{"formula": "AsNO2F6", "sg": "C2/m", "case": "at 1 GPa", "xc": "MACE-MPA-0+D3(BJ) (machine-learned potential)", "volume [Å³/atom]": 13.3}
{"formula": "selenium disulfide", "sg": "P63/mmc", "xc": "HSE06+D3(BJ)", "remark": "doubtful: it includes the strain energy of another functional's geometry", "ΔE relative to R-3m [meV atom⁻¹]": 328.0}